Calculated properties

Mg2Zn3S3Te2 (space group R3m, No. 160); WC (remark: doubtful: it includes the strain energy of another functional's geometry); ΔE_f: -0.8 eV atom⁻¹
Sc3Fe8Ga (space group R3m, No. 160); HSE06 (remark: doubtful); ΔE_f: -0.1 eV atom⁻¹